Computed values

PBEsol + dilute-defect thermodynamics with r2SCAN vibrations run on tantalum trialuminide (I4/mmm, No. 139), antisite Al on the Ta sublattice (Al_{Ta}), D022 structure (remark: not checked against measurements) finished: log10 of the equilibrium defect site fraction (per lattice site) at 400 °C, on-stoichiometry = -14.7, log10 of the equilibrium defect concentration per lattice site at 400 °C with 0.2 at.% excess Al = -6.0, log10 of the equilibrium defect concentration per lattice site at 400 °C with 0.2 at.% excess Ta = -21.3
rev-vdW-DF2 run on CH2CHC on N-terminated ε-TaN(10-11) finished: net charge of the adsorbed species by Bader analysis = -1.53 e, adsorption-induced work function shift Δφ for a surface area of 1.12 nm² per adsorbate = 0.19 eV, upper end of the adsorbate's harmonic vibrational spectrum = 3052 1/cm
ωB97X-D3(BJ) run on metathesis reaction IrH(CO)4 + AlCl3 → IrCl(CO)4 + AlHCl2 in the gas phase finished: new Ir–Cl bond length in the first product = 2.38 Å, Ir–Cl Mayer bond order in the first product (new bond) = 0.70, Ir Hirshfeld charge (first product) = 0.06 e, new Al–H bond length in the second product = 1.56 Å, Mayer bond order between the newly bonded Al and H atoms in the second product = 0.96, Hirshfeld charge on Al in the second product = 0.54 e
ωB97M-V/SMD//B3LYP-D4 run on Si–F bond cleavage in Si(OH)3-F by H3PO4 in aqueous solution, 3 further explicit waters, etchant at 1 mol/L, associative path (remark: this method missed its lab check) finished: electronic energy of the pre-reaction complex with respect to the separated reactants = -56.5 kJ/mol, relative electronic energy of TS1 (Si–O bond forming, separated reactants = 0) = -30.3 kJ/mol, electronic energy of the intermediate adduct with respect to the isolated reactants = -43.8 kJ/mol, electronic energy of the second transition state (Si–F bond breaking with hydrogen transfer) with respect to the isolated reactants = -2.9 kJ/mol, relative electronic energy of the product complex (separated reactants set to zero) = -23.9 kJ/mol
r2SCAN+rVV10 run on Ti(OiPr)4 adsorbed on amorphous Si3N4 with 4.3 NH2 and 4.3 NH per nm², coverage 0.43 per nm², intact (remark: not checked against measurements; partly dissociated, with a bond stretched by over 18%; one small patch, and a learned potential made the glass; the surface is metastable, as it has a lower form; a bond of the surface opens) finished: E_ads (negative for stable adsorption) = -1.69 eV
ωB97X-D3(BJ) run on homogeneous gas reaction in which Co(CO)2(NO) oxidatively adds CH3OH to afford CoH(CH3O)(CO)2(NO) (remark: spin-contaminated; a species has a lower, rearranged form; the path may end in a higher isomer of the product) finished: O–H distance in the product (broken bond) = 3.31 Å, MBO(O···H) for the cleaved bond in the product = 0.03, new Co–O bond length in the product = 1.84 Å, product Mayer bond order for the newly created Co–O bond = 0.83, new Co–H bond length in the product = 1.51 Å, product Mayer bond order for the newly created Co–H bond = 0.79
rev-vdW-DF2//r2SCAN+rVV10 run on amorphous SiO2 with 4.1 OH per nm², etch step (*O)3SiCl + Cl2(g) → (*O)2SiCl2 + *OCl (Cl2 breaking the Si-O back bond), at the Si that starts bonded to O at 1.61, O at 1.63, O at 1.64 and Cl at 2.01 Å, whose 1.64 Å bond breaks, 1.45 nm² cell (remark: r2SCAN+rVV10 missed its lab check on barriers; a lower path may exist; one patch of a glass that a learned potential made; one site of one small amorphous model; the surface is metastable, as it has a lower form) finished: Ea (from the adsorbed state) = 2.72 eV, barrier height relative to the separated reactants = 2.26 eV, reverse barrier = 1.96 eV, overall forward barrier (maximum energy rise between any two states in reaction order) = 2.72 eV
r2SCAN run on Al-terminated Cmmm Al2Ti(001) with a flat, clean surface, primitive surface cell, with the a axis shorter than b finished: top-layer relaxation (negative inward) = -2.1 %
r2SCAN run on F-for-O substitution in amorphous In-Zn oxide with 1 In to every 2 Zn, charge +1, as a fluoride ion, with F bonded to Zn at 1.98 Å, Zn at 2.26 Å, In at 2.33 Å (remark: a learned potential made the glass; a lower form of another sort isn't counted) finished: ω_max of the defect (harmonic, host fixed) = 363 1/cm, net Bader charge of that fluorine atom = -0.81 e
rev-vdW-DF2 run on CH3CHC(O)CHCHC/Rh(211) (remark: this method missed its lab check) finished: formation energy w.r.t. CH4(g) + H2O(g) + H2(g) = 4.94 eV
ωB97M-V//PBE0-D3(BJ) run on gas-phase reaction SiI3N(C(CH3)(NCH(CH3)2))(CH(CH3)2) → SiI3NHCH(CH3)2 + CH3CH(CH3)NCCH2 (remark: not checked against measurements) finished: enthalpy change for the reaction at 298 K = 144.3 kJ/mol
rev-vdW-DF2 run on solid Al2Cu2(OtBu)8, molecular crystal, space group P-1, 1 formula unit per primitive cell (remark: the crystal's bond lengths may be wrong, to judge by measurements) finished: mean distance between bonded aluminum and oxygen atoms = 1.778 Å, mean distance between bonded copper and oxygen atoms = 1.882 Å, mean Cu-Cu bond length = 2.579 Å, minimum intermolecular C–C distance = 3.36 Å, shortest intermolecular carbon–hydrogen contact distance = 2.84 Å, minimum intermolecular H–H distance = 2.28 Å
PBEsol on r2SCAN geometries run on one extra Mo atom in porous carbon-doped silicon oxide (SiCOH) with two methyl groups for each three Si, mean over cells' lowest sites (remark: not checked against measurements; the glass is a bond-switching model) finished: (2+/+) CTL above the VBM = 1.13 eV, (+/0) CTL above the VBM = 3.38 eV
r2SCAN + a wind-force scattering model run on Cu (Fm-3m), jump of one solute Ru atom into a neighboring Cu vacancy, 2.53 Å jump with fractional vector 0, 0.5, 0.5 (remark: this method missed its lab check; not relaxed in its magnetic state) finished: K (= Z*w·ρ, j ∥ jump direction, negative along the electron flow) = -610 μΩ·cm
PBEsol run on aluminum (Fm-3m, No. 225), ledge along [011] on the (100)-oriented surface, unreconstructed, one layer high, from the vicinal (11 -1 1) surface with terraces 15.6 Å wide finished: reduction in step energy per period due to relaxation = 31 meV, additional missing neighbours per period along the step compared with the terraces (within 3.41 Å) = 1, unit cell length along the step edge = 2.84 Å, h_step = 2.01 Å
RPBE run on a 3-atom Ag cluster on bare β-Mo2N(001), lowest form found, unreacted with the surface (remark: the same calculation in r2SCAN+rVV10 missed its lab check) finished: average adatom–adatom binding energy per atom of the cluster, isolated-adatom reference (positive = attractive) = -0.10 eV, excess energy per atom relative to the bulk metal = 0.16 eV, binding energy per atom relative to free atoms (positive = bound) = 1.86 eV
r2SCAN+rVV10 run on GaN(10-10)-supported Ni_3 cluster (bare support), unreacted with the surface (remark: this method missed its lab check) finished: energy of the heaped or upright form less the flat-lying form = 0.80 eV
r2SCAN+rVV10 run on one Pd atom on substrate-free monolayer 1H-MoSe2 with an isolated O_Se point defect in the top Se sublayer, at the transition state for passing through finished: energy penalty for distorting the sheet = 5.42 eV
HSE06 run on indium aluminum nitride (InAl7N8) (Cm, No. 8), Ca-for-In substitution (Ca_{In}), an ordered alloy finished: shortest Ca–N bond length, q = +1 = 2.15 Å, Δr(Ca) from the lattice site, q = +1 = 0.15 Å, shortest Ca–N bond length, q = 0 = 2.16 Å, Δr(Ca) from the lattice site, q = 0 = 0.13 Å
r2SCAN-D4//ωB97X-D3(BJ) run on gas-phase dissociative electron attachment e⁻ + C6F5 → C6F4 (SMILES Fc1c#cc(F)c(F)c1F) + F⁻, parent molecule: pentafluorophenyl radical (remark: not checked against measurements) finished: thermochemical reaction threshold ΔE(0 K) = 0.85 eV
r2SCAN + T-matrix and Boltzmann transport run on wurtzite aluminum nitride (P6_3mc, No. 186), Be-for-Al substitution (Be_{Al}), charge -1, no free-carrier scattering, averaged over directions (remark: this method missed its lab check on dopants that give free carriers; the defect's scattering is probably a little low) finished: defect concentration nd that lowers κL by 10% at 300 K = 3e+19 cm^-3, defect concentration nd that lowers κL by 50% at 300 K = 4.7e+20 cm^-3
RPBE//r2SCAN+rVV10 run on TiN(111) with θ(O) = 1 at the next N sites and θ(H) = 1/3 on top of the O, reaction O-H* + Mo(cht)(CO)3 → O-Mo(CO)3(cht·H)* (Mo(cht)(CO)3 = tricarbonyl(cycloheptatriene)molybdenum), 0.93 nm² cell (remark: r2SCAN+rVV10 missed its lab check on barriers; a higher saddle may lie on the way; a lower path may exist; crowded by its periodic images) finished: activation barrier relative to the adsorbed state = 1.84 eV, TS energy relative to separated reactants = 2.06 eV
r2SCAN run on Si dangling bond back-bonded to three Si atoms near the interface of a Si(001)/SiO2/HfO2 stack, 0.6 Å into the Si from interface 4, the lower (001) face of Si against SiO2, total charge 0, reaction: Si• + H2O → Si-OH + H (remark: one path at one site in one model; the released atom ends up bonded, not free; not checked against measurements) finished: EIS − E(DB⁰) − E(H2O, gas) = -0.07 eV, energy at the top of the minimum-energy path relative to the unreacted neutral dangling bond and isolated H2O = 1.06 eV, formation energy of the final state from the neutral dangling bond and gas-phase H2O = 0.18 eV
r2SCAN run on Ge DB backed by three O atoms near the Ge(001)/GeO2 interface, 3.7 Å into the amorphous GeO2 from interface 2, total charge 0, reaction: Ge• + NH3 → Ge-NH2 + H (remark: one path at one site in one model; the bonds that change differ from those named; an end point may not be fully relaxed; the end is hardly a minimum; the products have a lower arrangement; not checked against measurements) finished: reverse barrier = 0.00 eV
r2SCAN run on substitutional hydrogen on an oxygen site, H_O, in amorphous indium gallium zinc oxide (In:Ga:Zn = 1:1:2), charge +1, with H bonded to Ga at 1.63 Å, Zn at 1.92 Å, and 2.82 Å from the nearest O (remark: a learned potential made the glass; this method's wavenumbers just missed their lab check) finished: highest-frequency H vibrational mode (harmonic) = 1626 1/cm, Bader atomic charge of H = -0.45 e
r2SCAN+rVV10 run on Be and Ti co-doped wurtzite AlN (25% and 25% of cation sites, respectively), stress-free, one quasi-random Al24Be12Ti12N48 cell, single domain (remark: not checked against measurements; linear only in small strains) finished: C11 = 321 GPa, C12 = 144 GPa, C13 = 126 GPa, C33 = 211 GPa, C44 = 114 GPa
dielectric-dependent r2SCAN hybrid on r2SCAN geometries run on gallium arsenide (F-43m, No. 216), Bi_As at the Ga core of the 90° Shockley partial dislocation, Burgers vector 1/6⟨112⟩, line along ⟨110⟩, glide plane (111), core structure: glide set, with the double-period reconstruction, one defect per 16.0 Å of line (remark: the same calculation in r2SCAN missed its lab check in Si) finished: defect–dislocation binding energy for q = 0, positive for attraction = 0.60 eV
PBEsol on r2SCAN geometries run on titanium disilicide (Fddd, No. 70), Mn-for-Si substitution (Mn_{Si}) finished: Mn site moment, m(Mn) = 2.48 Bohr magnetons
PBE0-D3(BJ)/SMD//B3LYP-D4 run on hydrolysis of the Ge-Ge bond in GeH2(GeH3)-GeH3 (a cluster model of germanium) in aqueous solution, 3 further explicit waters, in pure water, direct path with no adduct (remark: this method missed its lab check; rough, as its top isn't a saddle; ωB97M-V's barriers for Ge and SiGe are far above those from measured etch rates) finished: largest free energy barrier at 25 °C measured from the reactants or any preceding minimum = 172.8 kJ/mol, log₁₀(k_TST/s⁻¹) per bond (pure H₂O, 25 °C) = -17.5
r2SCAN run on yttrium ruthenium silicide (YRu2Si2) (I4/mmm, No. 139), r2SCAN structure finished: vF (Fermi-surface average) = 5.99 ×10⁵ m/s
harmonic transition-state theory on optB88-vdW//rev-vdW-DF2 run on reaction MoCp(CO)2* → Mo(CO)2* + (Cp)* on Mo(110) (remark: the same calculation in rev-vdW-DF2 missed its lab check on barriers; a much lower path may exist; DFT didn't follow the whole path) finished: log10 kf(200 °C) in s⁻¹ = -4.7, log10 kf(300 °C) in s⁻¹ = -1.7, log10 kf(400 °C) in s⁻¹ = 0.5, log10 of the site-normalized backward rate constant in s⁻¹ at unit coverages, 300 °C = 4.4
HSE06 (relaxed in HSE06) run on hydrogen interstitial (H_i) in amorphous Ga-Zn oxide with Ga:Zn = 1:1, mean over sites, Fermi level at the conduction band minimum, against ½H2 (remark: a learned potential made the glass; not checked against measurements) finished: charged-state formation energy (q = +1) = -0.07 eV, defect formation energy ΔEf(q = -1) with q = -1 limited to hydride geometries = 0.56 eV